Computed values

Q: What does HISS+SOC give for the (100) surface of In2AlPSb2 [I-4m2] (8.8 Å film)?
A: The ionization potential is 5.3 eV.

Task: estimate the PBEsol result for GaPdPr(010) [No. 62] (thickness t = 4.5 Å).
Answer: surface energy 1.3 J/m²

Task: estimate the HSEsol result for wurtzite CdO(11$\bar{2}$0) (thickness t = 9.1 Å).
Answer: electron affinity 5.2 eV

Task: estimate the r2SCAN result for MoTa$_5$W$_6$(001) [No. 71] (thickness t = 6.8 Å).
Answer: work function 4.8 eV

Q: What does LDA give for Mo$_3$Nb$_2$Ti(010) [No. 35] (thickness t = 4.5 Å) (remark: doubtful: it includes the strain energy of another functional's geometry)?
A: The surface energy is 2.8 J/m².

Q: What does HSE06 give for Mn substituting for Cu in Co2CuAl3 [P4/mmm] (1 in 4)?
A: The density of states within about 0.4 eV of the Fermi level is 0.223 states/eV per atom.

Task: estimate the HISS result for AuCaScTe$_3$(001) [No. 11] (thickness t = 9.6 Å) (remark: doubtful: it includes the strain energy of another functional's geometry).
Answer: surface energy 0.2 J/m²

Q: What does r2SCAN give for a neutral vacancy on the calcium sublattice (V$_{Ca}$) in CaS$_2$Sc [No. 166] (supercell size: 28 atoms)?
A: The mean outward shift of the defect site's first shell of neighbours is 0.034 Å and the largest shift of a host atom is 0.065 Å.